- Mg3RhAg2 (space group P4/mmm): HSE06 (remark: doubtful: it includes the strain energy of another functional's geometry) energy of formation -0.39 eV per atom